NiSiP2 (P-4m2), biaxially strained by +0.5% in the (001) plane by DFT (r2SCAN) -> density of states within about 0.2 eV of the Fermi level 0.406 states/eV per atom, mean Fermi velocity 5.112 10⁵ m/s, energy relative to the unstrained cell 0.384 meV/atom, mean in-plane stress, positive in tension 0.622 GPa
Sc2Sb2Se3Te3 (Pm) by HSEsol -> calculated band gap 0.67 eV
Mg3Y4Ag (P4/mmm) by DFT (r2SCAN) -> lattice constant a 3.756 Å, lattice constant c 15.09 Å, density 4.186 g/cm³, mean distance to the nearest neighbour 3.234 Å, shortest distance from Ag to its first shell of neighbours 3.172 Å, longest distance from Ag to its first shell of neighbours 3.172 Å
CBr2S4 (Pna2_1) by r2SCAN0 -> calculated band gap 3.60 eV
ReAg3F7 (Cm) by SevenNet-0 (machine-learned potential) (remark: without LO-TO splitting) -> highest zone-center phonon frequency 535 cm-1
CsLaCdCl6 (P312) by MACE-MPA-0 (machine-learned potential) -> bulk modulus 9 GPa
Sr2Pt3ZnSb4 (P-4m2) by r2SCAN+SOC -> density of states within about 0.2 eV of the Fermi level 0.293 states/eV per atom
C14H14N4O6 (P-1), P = 1.5 GPa by PET-OMat-S+D3(BJ) (machine-learned potential) -> lowest optical phonon at the zone centre (negative if imaginary) 66.33 cm⁻¹
Ru5MoSi4 (P4/mmm) by DFT (r2SCAN) (remark: doubtful) -> density of states within about 0.2 eV of the Fermi level 0.229 states/eV per atom
Ga2STe2 (Imm2), biaxially strained by +0.75% in the (100) plane by DFT (r2SCAN) (remark: doubtful) -> mean electron effective mass 0.32 m_e
PbZn3Te4 (R3m) by DFT (r2SCAN) -> hole mass (harmonic mean over directions) 0.442 m_e
CrRh6Au (P4/mmm) by DFT (PBEsol) -> lowest optical phonon at the zone centre (negative if imaginary) 86.91 cm⁻¹